First-principles data

Crystal, Symmetry, Method, Remark, Mean electron effective mass [electron masses]
ordered Hg0.25Mg0.75Te0.75Se0.25, No. 6, PBEsol, -, 0.10
Au3 Br6 Cs2 K1, No. 12, HSE06, -, 0.56
ordered TiPtSi0.75Ge0.25, No. 215, LDA, -, 0.51
Mo1 N3 Y1, No. 40, AM05, doubtful, 0.67
ordered MgSiP0.5SbAs0.5, No. 5, r2SCAN, -, 0.23
Ca2 N4 Sn1 Zr1, No. 10, r2SCAN, -, 0.42
Cu1 Ga3 Sb2 Te2, No. 115, HISS, doubtful, 0.08
Ge2 N8 Pb1 Si3, No. 166, PBEsol, -, 0.30